compound & symmetry & functional & remark & formation energy per atom [eV per atom] \\
\hline
RuNi$_2$Cu$_2$Al$_5$ & P4mm, no. 99 & optB88-vdW & doubtful: it includes the strain energy of another functional's geometry & -0.5 \\